When a neutral vacancy on the O sublattice in Fe3H4O2F8 (C2/m) (34-atom cell, from the pure elements) is calculated with HSE06 (remark: not the ground state; doubtful: it includes the strain energy of another functional's geometry), the formation energy E_f is 3.39 eV.
When a neutral vacancy on the Se sublattice (site 1 of 2) in Hg4SSe2Te (P1) (32-atom cell, from the pure elements) is calculated with vdW-DF2 (remark: doubtful: it includes the strain energy of another functional's geometry), the formation energy E_f is 0.37 eV.
When a neutral Ca-on-Mg antisite (next to 2 Ca, 3 In and 5 Mg) in Ca3Mg7In4 (P-1) (28-atom cell, from the pure elements) is calculated with r2SCAN+D3(BJ)+SOC (remark: doubtful: it includes the strain energy of another functional's geometry), the formation energy E_f is 0.16 eV.
When a neutral Si vacancy (6-fold site) in Sc2Cu2Si3 (P21/m) (28-atom cell, from the pure elements) is calculated with r2SCAN+D3(BJ), the formation energy E_f is 2.65 eV.